{"formula": "tetragonal ordered Sr0.5Ca0.5Cu2As2", "sg": "P4mm", "xc": "r2SCAN, from the optical spectrum", "Drude plasma energy ħω_p [eV]": 4.61}
{"formula": "orthorhombic CaAu", "sg": "Cmcm", "xc": "r2SCAN, from the optical spectrum", "Drude plasma energy ħω_p [eV]": 4.87}
{"formula": "tetragonal Li2Cd3SnSb4", "sg": "P4/mmm", "xc": "r2SCAN, from the optical spectrum", "Drude plasma energy ħω_p [eV]": 7.84}
{"formula": "tetragonal Lu2CdIn4Sn", "sg": "I4/mmm", "xc": "r2SCAN+rVV10, from the optical spectrum", "Drude plasma energy ħω_p [eV]": 5.49}
{"formula": "tetragonal BaBi2Sb", "sg": "P4/mmm", "xc": "r2SCAN, from the optical spectrum", "Drude plasma energy ħω_p [eV]": 6.28}
{"formula": "monoclinic Ta2W2Al11", "sg": "C2/m", "case": "wavelength: 633, thickness: 10", "xc": "r2SCAN, from the optical spectrum", "Drude plasma energy ħω_p [eV]": 1.72}
{"formula": "tetragonal Li5MgSn2", "sg": "I-42d", "xc": "r2SCAN, from the optical spectrum", "Drude plasma energy ħω_p [eV]": 4.39}
{"formula": "tetragonal Y2MgNi2", "sg": "P4/mbm", "xc": "r2SCAN, from the optical spectrum", "Drude plasma energy ħω_p [eV]": 3.51}
{"formula": "cubic Li3Hg", "sg": "Fm-3m", "xc": "r2SCAN, from the optical spectrum", "Drude plasma energy ħω_p [eV]": 6.80}
{"formula": "cubic SrIn", "sg": "Pm-3m", "xc": "r2SCAN, from the optical spectrum", "Drude plasma energy ħω_p [eV]": 5.68}
{"formula": "LaAc2Bi3Te2", "sg": "I4/mmm", "case": "wavelength: 633, thickness: 10", "xc": "PBEsol, from the optical spectrum", "Drude plasma energy ħω_p [eV]": 4.21}
{"formula": "cubic LiMg2Pt", "sg": "Fm-3m", "case": "wavelength: 800, thickness: 10", "xc": "PBEsol, from the optical spectrum", "Drude plasma energy ħω_p [eV]": 6.75}
{"formula": "tetragonal HfTa8", "sg": "I4/mmm", "case": "wavelength: 885, thickness: 10", "xc": "r2SCAN, from the optical spectrum", "Drude plasma energy ħω_p [eV]": 6.25}
{"formula": "cubic KCa7", "sg": "Fm-3m", "xc": "r2SCAN, from the optical spectrum", "Drude plasma energy ħω_p [eV]": 4.08}
{"formula": "trigonal Zr2CCl2", "sg": "P-3m1", "xc": "r2SCAN, from the optical spectrum", "Drude plasma energy ħω_p [eV]": 2.81}
{"formula": "tetragonal NbMo2Al", "sg": "P4_2/mmc", "xc": "r2SCAN, from the optical spectrum", "Drude plasma energy ħω_p [eV]": 3.05}
{"formula": "hexagonal Li3Ge", "sg": "P6_3/mmc", "xc": "r2SCAN, from the optical spectrum", "Drude plasma energy ħω_p [eV]": 4.26}
{"formula": "hexagonal ordered Ba0.5Sr0.5Ga2", "sg": "P6/mmm", "xc": "r2SCAN, from the optical spectrum", "Drude plasma energy ħω_p [eV]": 3.40}
{"formula": "tetragonal YPd2Ge2", "sg": "I4/mmm", "xc": "r2SCAN, from the optical spectrum", "Drude plasma energy ħω_p [eV]": 5.49}
{"formula": "ScAl2", "sg": "P63/mmc", "case": "wavelength: 231, thickness: 10", "xc": "r2SCAN, from the optical spectrum", "Drude plasma energy ħω_p [eV]": 4.06}
{"formula": "cubic RhPdSi", "sg": "F-43m", "case": "wavelength: 633, thickness: 10", "xc": "PBEsol, from the optical spectrum", "Drude plasma energy ħω_p [eV]": 6.34}
{"formula": "trigonal Ba2C6As", "sg": "P-3m1", "xc": "r2SCAN+rVV10, from the optical spectrum", "Drude plasma energy ħω_p [eV]": 3.63}
{"formula": "Li6Rh7Al16", "sg": "Fm-3m", "xc": "r2SCAN, from the optical spectrum", "Drude plasma energy ħω_p [eV]": 3.21}
{"formula": "YZnSi", "sg": "P-6m2", "case": "wavelength: 510, thickness: 10", "xc": "r2SCAN+rVV10, from the optical spectrum", "Drude plasma energy ħω_p [eV]": 4.51}